Within HSE06, Sb$_{\mathrm{Se}}$ (3-fold site) in tetragonal gallium(III) selenide (space group I4$_{1}$md) (1 out of 24) is found to have a calculated max. energy gap near E$_{F}$ of 1.638 eV and a calculated electronic gap between occupied and empty levels of 0.000 eV. Measurements on undoped Ga2Se3 (phase not stated) find a band gap of 1.9 eV. Ge$_{\mathrm{Si}}$ in tetragonal MgAg$_{2}$SiSe$_{4}$ (space group I$\bar{4}$2m) (1 out of 4) was studied in PBE0, where its calculated max. energy gap near E$_{F}$ equals 2.261 eV and its calculated electronic gap between occupied and empty levels equals 2.261 eV.